formula & space group & theory & result \\
\hline
bismuth thiophosphate & P2₁/c, monoclinic & r2SCAN+rVV10 & average Bader volume per Bi atom 21.4 Å³; average Bader volume per P atom 10.1 Å³; average Bader volume per S atom 29.0 Å³ \\
CrScSr₂AsO₃ & P4/nmm, tetragonal & r2SCAN meta-GGA & average Bader volume per Sr atom 17.3 Å³; average Bader volume per Sc atom 8.6 Å³; average Bader volume per Cr atom 14.0 Å³; average Bader volume per As atom 29.8 Å³; average Bader volume per O atom 15.4 Å³ \\
Ba2SrSi6 & P6/mmm & r2SCAN meta-GGA & average Bader volume per Ba atom 27.0 Å³; average Bader volume per Sr atom 20.7 Å³; average Bader volume per Si atom 24.1 Å³ \\
Y3Sn2 & P4/mbm & r2SCAN meta-GGA & average Bader volume per Y atom 21.1 Å³; average Bader volume per Sn atom 39.7 Å³ \\
GaIrCoFe & F4̄3m, cubic & r2SCAN meta-GGA & average Bader volume per Fe atom 10.0 Å³; average Bader volume per Co atom 11.3 Å³; average Bader volume per Ir atom 19.1 Å³; average Bader volume per Ga atom 10.8 Å³ \\
ZnPd₆Zr & P4/mmm, tetragonal & r2SCAN meta-GGA & average Bader volume per Zr atom 12.2 Å³; average Bader volume per Pd atom 16.4 Å³; average Bader volume per Zn atom 11.7 Å³ \\
SnNiNd & Pnma, orthorhombic & r2SCAN meta-GGA & average Bader volume per Nd atom 20.7 Å³; average Bader volume per Ni atom 18.4 Å³; average Bader volume per Sn atom 26.0 Å³ \\
ZrPtIn2 & Cmcm & r2SCAN meta-GGA & average Bader volume per Zr atom 16.8 Å³; average Bader volume per Pt atom 24.6 Å³; average Bader volume per In atom 20.1 Å³ \\
Ca2Mg3Pd & R-3m & r2SCAN meta-GGA & average Bader volume per Ca atom 16.8 Å³; average Bader volume per Mg atom 18.2 Å³; average Bader volume per Pd atom 59.2 Å³ \\
LaAu3Al3 & Pmmn & r2SCAN meta-GGA & average Bader volume per La atom 21.6 Å³; average Bader volume per Au atom 29.6 Å³; average Bader volume per Al atom 8.6 Å³ \\
AgTi₃C & Cmcm, orthorhombic & r2SCAN meta-GGA & average Bader volume per Ti atom 11.4 Å³; average Bader volume per Ag atom 25.5 Å³; average Bader volume per C atom 14.0 Å³ \\
AlMo₄ & I4/m, tetragonal & r2SCAN meta-GGA & average Bader volume per Mo atom 16.7 Å³; average Bader volume per Al atom 10.1 Å³ \\
CuAg₂Br₆ & P2₁/c, monoclinic & r2SCAN+U+rVV10 & average Bader volume per Ag atom 19.4 Å³; average Bader volume per Cu atom 12.3 Å³; average Bader volume per Br atom 31.3 Å³ \\
HfCrN₂ & R3̄m, rhombohedral & r2SCAN meta-GGA & average Bader volume per Cr atom 8.3 Å³; average Bader volume per Hf atom 10.3 Å³; average Bader volume per N atom 11.1 Å³ \\
NpFe₂K₂O₆ & Cm, monoclinic & r2SCAN+U & average Bader volume per K atom 18.7 Å³; average Bader volume per Fe atom 10.0 Å³; average Bader volume per Np atom 14.1 Å³; average Bader volume per O atom 14.9 Å³ \\
Rh₄TiSr₂As₃ & P4̄m2, tetragonal & r2SCAN meta-GGA & average Bader volume per Sr atom 17.1 Å³; average Bader volume per Ti atom 11.6 Å³; average Bader volume per Rh atom 20.3 Å³; average Bader volume per As atom 19.6 Å³ \\